r2SCAN+rVV10 gives the reaction Zr-O + HCl → Zr-Cl + H-O of one molecule with one Zr-O bond in a-ZrO₂ (at one 2 Å bond picked for a low transition state, with the attacked Zr bonded to 6 O, and the leaving O to 2 Zr at an angle of 146° to the bond, in the product) (remark: a learned potential made the glass; other bonds change too; the molecule falls apart with next to no barrier; the attacked bond doesn't fully break) a Bader effective charge of the Zr being attacked of 2.62 e, a Bader charge on the leaving O atom of -1.36 e, a Bader charge q of the Cl from the incoming molecule of -0.69 e and a net Bader charge on the transferring H of 0.64 e. r2SCAN+rVV10 gives the reaction Zr-O + H2O → Zr-OH + H-O of one molecule with one Zr-O bond in a-ZrSiO₄ (at one 2.07 Å bond picked for a low transition state, with the attacked Zr bonded to 5 O, and the leaving O to 3 Zr at angles of 99° and 155° to the bond, before the molecule comes) (remark: a learned potential made the glass) a Bader effective charge of the Zr being attacked of 2.64 e and a Bader charge on the leaving O atom of -1.32 e.